Calculated properties

Compound	Symmetry	System	Functional	Surface energy [J/m²]
Rb2SnAs2	Ibam	(110) surface, ending in Rb over As	r2SCAN+rVV10	0.3
BaMg2Si2	I4/mmm	(103) surface, ending in Mg over Si	r2SCAN meta-GGA	0.7
D019 Ti3Al (0001)	-	top layer Ti3Al, then Ti3Al	r2SCAN meta-GGA	2.2
LaNi2P2 (1 0 1)	#139	top layer P, then Ni	r2SCAN meta-GGA	1.1
Pd8Al21 (1 0 0)	#88	top layer half a plane of Al, then Al and Al	r2SCAN meta-GGA	1.3
LaAuAl	Pnma	(100) surface, ending in La over Al	r2SCAN meta-GGA	1.1
Al2(CN2)3 (11-20)	#167	top layer CN4, then 2 C	r2SCAN meta-GGA	0.7
RbTaV2O8 (1 0 0)	#62	top layer O, then 2 O	r2SCAN meta-GGA	0.6